Calculated properties

Crystal; System; Theory; Remark; Result
the aqueous equilibrium [Cd(C2H4NO2)(H2O)4]⁺ + C2H4NO2⁻ ⇌ [Cd(C2H4NO2)2(H2O)2] + 2 H2O; ligand, in any protonation state: glycinate; DLPNO-CCSD(T)/CBS//B3LYP-D4 plus ωB97M-V/SMD solvation with no outer waters; "the same calculation in ωB97M-V/SMD missed its lab check; the method's mean absolute error on like measurements is 9.5 log units"; log K for binding at 25 °C 10.8
reaction of [Ge(H₂O)₄]²⁺ with H₂PO₄⁻ in water to give [Ge(H₂PO₄)(H₂O)₃]⁺ and H₂O; ligand, in any protonation state: phosphate; DLPNO-CCSD(T)/CBS//B3LYP-D4 plus ωB97M-V/SMD solvation with no outer waters; "the same calculation in ωB97M-V/SMD missed its lab check; the method's mean absolute error on like measurements is 9.5 log units"; log K for binding at 25 °C 12.9
the aqueous equilibrium [Au(C3H4N2)(H2O)]⁺ + C3H4N2 ⇌ [Au(C3H4N2)2]⁺ + H2O; ligand, in any protonation state: imidazole; ωB97M-V/SMD//B3LYP-D4 with no outer waters; "this method missed its lab check; the method's mean absolute error on like measurements is 9.3 log units"; "log K for binding at 25 °C 10.8; Δ_rG⦵(25 °C) -61.9 kJ mol⁻¹"
[Ti(H₂O)₆]³⁺ + C₂H₄O₇P₂⁴⁻ ⇌ [Ti(C₂H₅O₇P₂)(OH)(H₂O)₃]⁻ + 2 H₂O (aq); ligand, in any protonation state: 1-hydroxyethane-1,1-diphosphonate; PBE0-D3(BJ)/SMD//B3LYP-D4 with 12 explicit outer waters; "the same calculation in ωB97M-V/SMD missed its lab check; the method's mean absolute error on like measurements is 3.3 log units"; log K for binding at 25 °C 22.8
the aqueous equilibrium [GaI(H2O)5]²⁺ + I⁻ ⇌ [GaI2(H2O)4]⁺ + H2O; -; PBE0-D3(BJ)/SMD//B3LYP-D4 with 12 explicit outer waters; "the same calculation in ωB97M-V/SMD missed its lab check; the method's mean absolute error on like measurements is 3.3 log units"; log K for binding at 25 °C -4.1
the aqueous equilibrium [Co(C3H2O4)(H2O)4]⁺ + C3H2O4²⁻ ⇌ [Co(C3H2O4)2(H2O)2]⁻ + 2 H2O; ligand, in any protonation state: malonate; r2SCAN-D4/SMD//B3LYP-D4 with 12 explicit outer waters; "the same calculation in ωB97M-V/SMD missed its lab check; the method's mean absolute error on like measurements is 2.9 log units; a structure keeps a stray imaginary mode"; log K for binding at 25 °C 7.4
conversion of [Sn(C₂H₉N₂)(OH)(H₂O)₃]²⁺ to [Sn(C₂H₈N₂)(C₂H₉N₂)(OH)]²⁺ in water with uptake of one C₂H₈N₂ and loss of 3 H₂O; ligand, in any protonation state: ethylenediamine; ωB97M-V/C-PCM//B3LYP-D4 with no outer waters; the same calculation in ωB97M-V/SMD missed its lab check; log K for binding at 25 °C 12.5
aqueous equilibrium [Au(SO4)(H2O)]⁻ + SO4²⁻ ⇌ [Au(SO4)2]³⁻ + H2O; ligand, in any protonation state: sulfate; r2SCAN-D4/SMD//B3LYP-D4 with 12 explicit outer waters; "the same calculation in ωB97M-V/SMD missed its lab check; the method's mean absolute error on like measurements is 2.9 log units"; log K for binding at 25 °C -4.0
the aqueous equilibrium [Sc(SO4)(H2O)5]⁺ + SO4²⁻ ⇌ [Sc(SO4)2(H2O)4]⁻ + H2O; ligand, in any protonation state: sulfate; PBE0-D3(BJ)/SMD//B3LYP-D4 with no outer waters; "the same calculation in ωB97M-V/SMD missed its lab check; the method's mean absolute error on like measurements is 10.0 log units"; log K for binding at 25 °C 12.6
aqueous equilibrium [Bi(SO4)(H2O)6]⁺ + SO4²⁻ ⇌ [Bi(SO4)2(H2O)6]⁻; ligand, in any protonation state: sulfate; LC-ωPBE-D3(BJ)/SMD//B3LYP-D4 with no outer waters; "the same calculation in ωB97M-V/SMD missed its lab check; the method's mean absolute error on like measurements is 10.4 log units"; log K for binding at 25 °C 8.9
the aqueous equilibrium [Co(NO3)2(H2O)3] + NO3⁻ ⇌ [Co(NO3)3(H2O)3]⁻; ligand, in any protonation state: nitrate; ωB97M-V/C-PCM//B3LYP-D4 with no outer waters; the same calculation in ωB97M-V/SMD missed its lab check; log K for binding at 25 °C 0.9
C₂H₃O₂⁻ binding to [V(H₂O)₆]³⁺ in water (giving [V(C₂H₄O₂)(OH)(H₂O)₄]²⁺ + H₂O); ligand, in any protonation state: acetate; ωB97M-V/C-PCM//B3LYP-D4 with no outer waters; the same calculation in ωB97M-V/SMD missed its lab check; log K for binding at 25 °C 25.4